DFT results

With HSE06, we obtain for LaY4N5 (R-3m) a theoretical Eg of 0.97 eV.
Calculations on TiPd2Zn (Fm-3m) with optB88-vdW (remark: doubtful: it includes the strain energy of another functional's geometry) yield a formation energy from the elements of -0.56 eV/atom.
With PBEsol, we obtain for NbMoN2 (P-6) (uniaxial strain ∥ [11-20]: -1%) a lattice parameter c of 5.747 angstrom, a crystallographic density Dx of 8.290 g/cm³, a nearest-neighbor distance averaged over all atoms of 2.037 angstrom, a minimum first-shell distance around Nb of 2.007 angstrom, a d_max from Nb to its first coordination shell of 2.151 angstrom and a mean ε_trans of 0.366 %.
Calculations on PbSi5Ge6 (P3m1) (uniaxial strain ∥ [0001]: +1%) with RPBE yield a theoretical Eg of 0.00 eV.